Calculated properties

CaNi4Sn2 in I4/mcm, ion: C, by: interstitial, directions: 1
functional: a learned potential (on structures that it relaxed and DFT didn't)
ML-potential diffusion barrier for interstitial carbon along the most favourable path: 0.61 eV